DFT results

Calculations on Cr3Ge on SiGe(001) with r2SCAN with HSE06 band edges yield a Schottky barrier to the conduction band of 0.68 eV and a Schottky barrier to the valence band of 0.35 eV.